First-principles data

With MACE-MPA-0 (machine-learned potential), we obtain for ordered Cd0.5Hg0.5S [P2_1] a total-energy difference E − E(ordered Pna21) of 0.292 meV atom⁻¹.